Simulation summary

crystal; case; theory; remark; Al segregation energy ΔE_seg (mid-film reference, negative when energetically preferred) [eV per Al]
polar o-phase (Pca21) ZrO2 (010) film with 6 layers of metal ions and vacuum on both sides; polar c direction, nothing adsorbed, each 54 Å² 2×1 cell with 1 O vacancy and 2 Al in place of Zr, Al in the top cation plane; LDA on r2SCAN+rVV10 geometries; "the same calculation in r2SCAN+rVV10 missed its lab check; the doped film is only metastable with the dopants in the middle; includes a rearrangement of a face with the dopants in the middle"; -0.543